DFT results

amorphous gallium-germanium-arsenic-tellurium (30 at.% Ga, 14 at.% Ge, 6 at.% As and 50 at.% Te)
functional: DFT (r2SCAN)
remark: a learned potential made the glass
ε_s: 17.1